Formula	Case	Theory	Remark	⁷¹Ga NMR quadrupolar coupling parameter C_Q [MHz]	Asymmetry ηQ of the quadrupole coupling tensor
amorphous indium gallium oxide with an atomic In:Ga ratio of 1:5	Ga atom (bonded to 4 O and 1 H; to 4 O without the defect; 1.99 Å from the defect) at an O vacancy holding two H (charge 0; as two H on metals; the missing O was bonded to 3 Ga; nearest metals Ga at 2.0 Å, Ga at 2.0 Å, Ga at 2.5 Å, Ga at 3.2 Å and Ga at 3.6 Å)	r2SCAN	such values missed their lab check; a learned potential made the glass	15.2	0.85